Simulation summary

DFT-r2SCAN run on MgHgSe2 (I-42d) finished: density = 5.73 g/cc, decomposition energy (negative if stable) = 17 meV atom⁻¹, crystal binding energy relative to isolated atoms = 2.66 eV atom⁻¹
DFT-r2SCAN run on ordered AgAlSe1.5S0.5 (#5) finished: density = 4.72 g/cc, decomposition energy (negative if stable) = 3 meV atom⁻¹, crystal binding energy relative to isolated atoms = 3.71 eV atom⁻¹
DFT-PBEsol run on Sn2CuLa3 (#62) finished: density = 6.98 g/cc, decomposition energy (negative if stable) = 15 meV atom⁻¹, total DOS at the Fermi energy = 0.91 per eV per atom
DFT-r2SCAN run on CoLa3 (#62) finished: density = 6.59 g/cc, decomposition energy (negative if stable) = 29 meV atom⁻¹, crystal binding energy relative to isolated atoms = 4.15 eV atom⁻¹, total DOS at the Fermi energy = 0.94 per eV per atom
DFT-r2SCAN run on IrBaK (#164) finished: density = 4.31 g/cc, decomposition energy (negative if stable) = 15 meV atom⁻¹, crystal binding energy relative to isolated atoms = 3.54 eV atom⁻¹, total DOS at the Fermi energy = 0.67 per eV per atom
r2SCAN+rVV10 run on Cu2ZnSnTe3Se (P1) finished: density = 6.00 g/cc, decomposition energy (negative if stable) = 38 meV atom⁻¹, crystal binding energy relative to isolated atoms = 3.25 eV atom⁻¹
DFT-r2SCAN run on Nb3NaO8 (#72) finished: density = 5.33 g/cc, decomposition energy (negative if stable) = 13 meV atom⁻¹, crystal binding energy relative to isolated atoms = 6.43 eV atom⁻¹
r2SCAN+rVV10 run on CuLa3Si2 (#62), spin-restricted finished: density = 5.87 g/cc, crystal binding energy relative to isolated atoms = 5.04 eV atom⁻¹, total DOS at the Fermi energy = 0.546 per eV per atom
r2SCAN+rVV10 run on ZrSn2Se4 (Pbam) finished: density = 5.37 g/cc, decomposition energy (negative if stable) = 38 meV atom⁻¹, crystal binding energy relative to isolated atoms = 4.30 eV atom⁻¹
DFT-r2SCAN run on Zr3Mg2O8 (#12) finished: density = 4.44 g/cc, decomposition energy (negative if stable) = 181 meV atom⁻¹, crystal binding energy relative to isolated atoms = 6.65 eV atom⁻¹
DFT-r2SCAN run on VUCsO6 (#14) finished: density = 5.42 g/cc, decomposition energy (negative if stable) = -66 meV atom⁻¹, crystal binding energy relative to isolated atoms = 6.04 eV atom⁻¹ [measured: density 5.51 g/cm³ (margaritasite)]
r2SCAN+rVV10 run on TiSiO4 (F-43m) finished: density = 1.90 g/cc, decomposition energy (negative if stable) = 134 meV atom⁻¹, crystal binding energy relative to isolated atoms = 6.60 eV atom⁻¹
DFT-r2SCAN run on ordered In0.5Al0.5Te (#140) finished: density = 5.27 g/cc, decomposition energy (negative if stable) = 8 meV atom⁻¹, crystal binding energy relative to isolated atoms = 3.10 eV atom⁻¹
r2SCAN+rVV10 run on hexagonal ZrO finished: density = 6.97 g/cc, decomposition energy (negative if stable) = -55 meV atom⁻¹, crystal binding energy relative to isolated atoms = 7.39 eV atom⁻¹, total DOS at the Fermi energy = 0.02 per eV per atom
HSEsol run on ordered Cu2MgGeTe3.75S0.25 (#8) finished: density = 5.45 g/cc, decomposition energy (negative if stable) = 30 meV atom⁻¹
DFT-r2SCAN run on Ti8Na3O16 (#6) finished: density = 4.06 g/cc, decomposition energy (negative if stable) = 21 meV atom⁻¹, crystal binding energy relative to isolated atoms = 6.27 eV atom⁻¹, total DOS at the Fermi energy = 0.26 per eV per atom